According to HSE06 on r²SCAN+rVV10 geometries, a freestanding ZrO2 membrane with (011) faces and 6 cation layers, derived from the polar oIII polymorph (Pca2_1) (polar axis along c, 1×2 supercell, 1 O²⁻ transferred from the negative to the positive surface per 76 Å²) (remark: this method missed its lab check; the k-mesh can miss a band edge) has a bulk-based ionization potential (IP) of the positive polar face of 7.06 eV and an ionisation energy from the bulk band edge (polarisation's negative face) of 6.73 eV. According to HSE06 on r²SCAN+rVV10 geometries, a free-standing (010) film of 2 cation layers cut from non-polar orthorhombic (Pbcn) HfO2 (indexed on a 4.9 × 5.7 × 5.2 Å cell, bare) (remark: not checked against measurements; the k-mesh can miss a band edge) has an ionisation energy (mean of both faces) of 8.24 eV, an average electron affinity (EA) of the top and bottom surfaces of 2.58 eV and a calculated E_g (counting any surface states) of 5.66 eV. At the r²SCAN+rVV10 level, a free-standing (100) film of 2 cation layers cut from polar orthorhombic (Pca21) Hf0.5Zr0.5O2 (polar axis c, Hf and Zr in alternate planes, with 2 H2O taken up on each face per 26 Å² cell) (remark: not checked against measurements; sensitive to the arrangement of H; the k-mesh can miss a band edge) shows an IP of the P+ surface of 6.27 eV, a VBM depth below the vacuum level of the negative polar face of 6.44 eV, an electron affinity of the positive polar surface of 1.42 eV, a P− surface electron affinity of 1.59 eV and a calculated E_g (counting any surface states) of 4.85 eV. According to one-shot HSE06 on r²SCAN+rVV10 orbitals and geometries, the 4-cation-layer unsupported (101) slab of anatase TiO2 (space group I41/amd) (2×1 slab model with a 39 Å² cross section, 2 H2O added to each of its two faces) (remark: this method missed its lab check; sensitive to the arrangement of H; the k-mesh can miss a band edge) has an ionization energy from the bulk VBM averaged over both surfaces of 7.34 eV. According to r²SCAN+rVV10, free-standing rs-MgO(110) (bulk space group Fm-3m, thickness of 3 cation layers) (before adsorption) (remark: the same calculation in HSE06 missed its lab check; the k-mesh can miss a band edge) has an ionization energy from the bulk VBM averaged over both surfaces of 4.91 eV. According to one-shot HSE06 on r²SCAN+rVV10 orbitals and geometries, a free-standing (111) film of 5 cation layers cut from cubic (fluorite, Fm-3m) CeO2 (with 5 H2O taken up on each face per 51 Å² cell) (remark: this method missed its lab check; some molecules are loosely bound and turn easily; sensitive to the arrangement of H; the k-mesh can miss a band edge) has an ionization energy from the bulk VBM averaged over both surfaces of 6.83 eV. At the r²SCAN+rVV10 level, an unsupported w-GaN(10-10) film (P6_3mc, 6 cation layers) (in-plane lattice constants optimized, areas taken before relaxation, unpassivated) (remark: the same calculation in HSE06 missed its lab check; the k-mesh can miss a band edge) shows an ionization energy from the bulk VBM averaged over both surfaces of 6.04 eV. At the one-shot HSE06 on r²SCAN+rVV10 orbitals and geometries level, a substrate-free alpha-Al2O3 film (R-3c corundum) with (01-12) orientation and 8 layers of cations (HF adsorbed on both surfaces at 2 per 24 Å² each, indexed to lattice parameters 4.8, 4.8 and 13.0 Å) (remark: not checked against measurements; sensitive to the arrangement of H; the k-mesh can miss a band edge) shows an ionisation energy (mean of both faces) of 10.71 eV, an average electron affinity (EA) of the top and bottom surfaces of 2.44 eV and a calculated E_g (counting any surface states) of 8.27 eV. At the r²SCAN+rVV10 level, a freestanding (001)-oriented monoclinic HfO2 (P21/c) thin film with a thickness of 6 cation layers (2×1 cell, bare, doped with 1 Ti for Hf per 53 Å² cell, dopants in the middle layers) (remark: not checked against measurements; the k-mesh can miss a band edge) shows an ionisation energy (mean of both faces) of 7.40 eV, an average electron affinity (EA) of the top and bottom surfaces of 4.34 eV and a calculated E_g (counting any surface states) of 3.06 eV.